DFT results

Task: estimate the GGA-PBEsol result for rhombohedral SrPtZn2 (space group R3m, #160).
Answer: elastic constant C13 21.42 GPa, elastic constant C33 84.48 GPa, elastic constant C44 13.31 GPa, Drude plasma energy (mean over directions) 5.325 eV, Drude plasma energy (in the basal plane) 6.042 eV and resistivity times mean free path, ρλ (mean over directions) 13.11 10⁻¹⁶ Ω m²

Q: What does GGA-PBEsol give for LaSi2TaO8 (space group I-4) (remark: without LO-TO splitting)?
A: The highest zone-center phonon frequency is 842 cm⁻¹.